| formula | space group | system | observed | method | result |
|---|---|---|---|---|---|
| Ge3Si6C | Cm, #8 | - | - | PBEsol | lattice parameter along the a axis 12.47 Å; lattice constant b 3.752 Å; lattice constant c 9.226 Å; ρ_calc 3.521 g cm⁻³; ⟨dNN⟩ 2.218 Å; ∠(a, c) of the conventional cell 119.5 ° |
| Mg3P2 | P-3m1, #164 | - | Mg3P2 (Ia-3): density 2.055 g/cm³ | PBEsol | lattice parameter along the a axis 4.137 Å; lattice constant c 6.485 Å; ρ_calc 2.330 g cm⁻³; ⟨dNN⟩ 2.579 Å; shortest nearest-neighbor distance 2.518 Å |
| Ge2SbGaTe4Se | P3m1, #156 | Bi-on-Sb substitution (Bi_Sb), 1-in-4 replacement | - | rVV10 | lattice parameter along the a axis 4.227 Å; lattice constant c 16.91 Å; avg. dopant–NN distance (6 neighbors) 3.168 Å; change in average atomic volume 0.682 % |
| Cd3Zn3S2Te4 | P3m1 | - | - | PBEsol | lattice parameter along the a axis 4.267 Å; lattice constant c 21.22 Å |
| antifluorite Li2Se | - | Cl-on-Se substitution (Cl_Se), 1-in-16 replacement | - | r2SCAN | lattice parameter along the a axis 5.985 Å; avg. dopant–NN distance (8 neighbors) 2.733 Å; change in average atomic volume -0.013 % |
| HfNbAl6 | C2/m | - | - | PBE | lattice parameter along the a axis 9.612 Å; lattice constant b 3.891 Å; lattice constant c 7.801 Å |
| Sr2Pd2In | P-1, #2 | - | - | r2SCAN | lattice parameter along the a axis 6.056 Å; lattice constant b 6.058 Å; lattice constant c 8.323 Å |
| Ba3ZrNb2O9 | P-3m1, #164 | Bi-on-Nb substitution (Bi_Nb), 16.7% Bi substitution | - | PBEsol | lattice parameter along the a axis 5.882 Å; lattice constant c 7.174 Å; avg. dopant–NN distance (6 neighbors) 2.263 Å; change in average atomic volume 3.377 % |